First-principles data

With DFT-LDA, we obtain for ordered Mg0.4Zn0.6S0.4Te0.6 (R3m) a hole mass (harmonic mean over directions) of 0.280 m_e.

With r²SCAN+D3(BJ), we obtain for HfAg2Br5Cl (Cm) (remark: doubtful) a hole mass (harmonic mean over directions) of 1.711 m_e.

Calculations on GaBa2O3Cl (P4/nmm) with AM05 yield a hole mass (harmonic mean over directions) of 1.627 m_e.

Calculations on AgCs3Br2 (I4/mmm) with MS0 yield a hole mass (harmonic mean over directions) of 0.800 m_e.

Calculations on SnTiHf2C4 (P3m1) with SCAN+rVV10 (remark: doubtful) yield a hole mass (harmonic mean over directions) of 0.485 m_e.

With r²SCAN, we obtain for ScZnPO (P4/nmm) (remark: doubtful) a hole mass (harmonic mean over directions) of 0.420 m_e.

Calculations on Rb3K2AgSb2 (R-3m) with r²SCAN+SOC yield a hole mass (harmonic mean over directions) of 0.956 m_e.

With SG4, we obtain for YCsO2 (R-3m) a hole mass (harmonic mean over directions) of 1.053 m_e.

Calculations on HgAl4As4Se (R3m) with GGA-PBEsol yield a hole mass (harmonic mean over directions) of 0.239 m_e.

With LDA+SOC, we obtain for Na2FrAsS4 (I-42m) (remark: doubtful) a hole mass (harmonic mean over directions) of 1.263 m_e.

Calculations on GaAuZr (F-43m) with LMBJ yield a hole mass (harmonic mean over directions) of 0.294 m_e.

Calculations on K2Pd2PtTe4 (C2/m) with GGA-PBEsol (remark: doubtful: the gap is so narrow that the bands may be inverted) yield a hole mass (harmonic mean over directions) of 0.293 m_e.

With TASK, we obtain for ZnLi2GeTe4 (I-42m) (remark: doubtful) a hole mass (harmonic mean over directions) of 0.449 m_e.

With GGA-PBEsol, we obtain for Lu2NbVO8 (I-4) (remark: doubtful) a hole mass (harmonic mean over directions) of 2.491 m_e.

With WC, we obtain for LaNaTe2 (R-3m) a hole mass (harmonic mean over directions) of 0.839 m_e.

With vdW-DF3-opt1, we obtain for Sc2ZnGeN4 (I-4) (remark: doubtful) a hole mass (harmonic mean over directions) of 3.279 m_e.